Simulation summary

With r²SCAN+rVV10, we obtain for Al₃Co₄Ti₂ in P3̄m1 a volume of 12.7 Å³ per atom. With rev-vdW-DF2, we obtain for lutetium iodide (LuI₃) in P6₃/m a hole mass (harmonic mean over directions) of 0.432 m_e. With r2SCAN, we obtain for Al₂Co₄FeMo in R3̄m a net moment of 1.00 μB per atom. With PBEsol, we obtain for AgAuGa2S4 in P2221 a hole mass (harmonic mean over directions) of 0.214 m_e. Calculations on ordered SnTe₀.₂₅S₁.₇₅ in P3m1 (+1.5% biaxial strain in the (0001) plane) with rVV10 (remark: without LO-TO splitting) yield a top optical phonon of 286 cm⁻¹. Calculations on Sn₂Cu₅Ni in Pmm2 (on the lattice of AgCu5Sn2) with r2SCAN yield a mean distance to the nearest neighbour of 2.643 Å and a mean distance from the Ni site to its 12 nearest neighbours of 2.749 Å. With MACE-MPA-0 (machine-learned potential), we obtain for ordered Hf₀.₅Zr₀.₅Ni₄As₂ in Cmmm (-1% biaxial strain in the (100) plane) a volume of 13.4 Å³ per atom. With HSE06, we obtain for NaGaS2 in I-42d (remark: doubtful: two programs disagree under PBEsol) a lattice constant c of 9.335 Å. Calculations on manganese distannide (MnSn₂) in I4/mcm (+2.4% uniaxial strain along [001]) with SCAN yield a density of states within about 0.2 eV of the Fermi level of 0.476 states/eV per atom, a spin polarisation near the Fermi level of -13.19 % and a largest spin moment on one atom of 2.740 μB. In experiments on unstrained MnSn2 (tetragonal, I4/mcm), the ordered moment is 2.33 μB (for Mn, 4.2 K). Calculations on Bi₃In₃Te₅Se in Cm with r2SCAN yield an elastic Debye temperature of 128.6 K. With r2SCAN, we obtain for Sn2GeSeTe2 in P3m1 (-1% biaxial strain in the (0001) plane) a volume of 29.5 Å³ per atom. With PBEsol, we obtain for Ag₂ZnSiTe₃S in P1 a bulk modulus of 54 GPa.